m-HfO2, H interstitial complexed with Hf-site Si (H_i–Si_Hf), charge 0, spin 1/2, about C1 symmetry, nucleus: O with 1 H at 1.00 Å and 3 Hf at 2.16 to 2.23 Å, 2.89 Å from the atom with the most spin by HSE06 (remark: this charge is never the stable one) -> principal component of A(¹⁷O) with the smallest absolute value -54.7 MHz, ¹⁷O principal hyperfine coupling constant (middle by magnitude) -54.9 MHz, principal component of A(¹⁷O) with the largest absolute value -101 MHz, core-polarization contribution to the ¹⁷O isotropic hyperfine coupling constant 12.0 MHz